crystal & symmetry & functional & result \\
\hline
SrCaSi & #62 & DFT (r2SCAN) & maximum directional lattice thermal conductivity at 300 K from the Boltzmann transport equation with r2SCAN 2.58 W m-1 K-1 \\
TlNbSe2 & P-6m2 & DFT (r2SCAN) & ρ 8.18 g cm⁻³; energy relative to the most stable decomposition products -13 meV per atom; atomisation energy per atom 4.25 eV per atom; DOS(E$_{F}$) 0.32 per eV per atom \\